Calculations on a near-interface Ga vacancy, Si₃N₄ on the polar faces of Al₀.₂₅Ga₀.₇₅N (5.8 Å deep in Al₀.₂₅Ga₀.₇₅N, measured from interface 1 (metal-polar (0001) face of Al₀.₂₅Ga₀.₇₅N against Si₃N₄), 4 N neighbours) with hybrid DFT (HSE06) (remark: one site in one model; this method missed its lab check) yield a vertical CTL from q = -1 to q = -2 with respect to the Al₀.₂₅Ga₀.₇₅N VBM of 2.60 eV, a structural relaxation energy after vertical charging, q = -1 to q = -2 of 0.64 eV, a vertical CTL from q = -2 to q = -1 with respect to the Al₀.₂₅Ga₀.₇₅N VBM of 1.41 eV, a structural relaxation energy after vertical charging, q = -2 to q = -1 of 0.54 eV and a mass-weighted displacement ΔQ between charge states -1 and -2 of 1.8 amu^½ Å.
Calculations on an Al vacancy near the interface of SiO2 on the polar faces of Al0.25Ga0.75N (1.4 Å into the Al0.25Ga0.75N from interface 2, the N face, (000-1), of Al0.25Ga0.75N against SiO2, at a site bonded to 4 N) with hybrid DFT (HSE06) (remark: one site in one model; the defect moves or rebonds away from this site; includes a wider rearrangement of the stack; this method missed its lab check; includes rebonding) yield a vertical CTL from q = 0 to q = -1 with respect to the Al₀.₂₅Ga₀.₇₅N VBM of 4.33 eV, a structural relaxation energy after vertical charging, q = 0 to q = -1 of 2.44 eV, a vertical CTL from q = -1 to q = 0 with respect to the Al₀.₂₅Ga₀.₇₅N VBM of 0.79 eV, a structural relaxation energy after vertical charging, q = -1 to q = 0 of 1.10 eV and a mass-weighted displacement ΔQ between charge states 0 and -1 of 16.8 amu^½ Å.